Calculated properties

compound & space group & method & theoretical bandgap energy [eV] \\
\hline
Na2Sn2O3 & I213 & HSE06 & 0.69 \\